## *AlH(CH₃)₂Cl → *Al(CH₃)₂Cl + *H on the Al/Sc-terminated Al₃Sc(111) facet
harmonic transition-state theory on RPBE//rev-vdW-DF2 results
log10 k_fwd (s⁻¹) at 200 °C: 11.5
log10 k_fwd (s⁻¹) at 300 °C: 11.7
log10 k_fwd (s⁻¹) at 400 °C: 11.8
log10 of the reverse rate coefficient in s⁻¹ per surface site at 300 °C, for unit coverages of the reacting species: 9.5

## F substituting for one Si atom at a depth of 1.5 Å in Si-terminated CoSi₂(111)
r2SCAN+rVV10 on rescaled rev-vdW-DF2 geometries results
remark: the same calculation in rev-vdW-DF2 missed its lab check on pure metals; the thin clean slab is slightly more stable with its upper planes slid; metastable, as the impurity lies over 1 eV lower away from the site
substitutional formation energy E_f (μ_F from gaseous HF minus 1/2 H₂, μ_Si from bulk solid Si): 3.28 eV
segregation energy ΔE_seg referenced to a like site 6.1 Å beneath the surface (negative values favour this site): 0.15 eV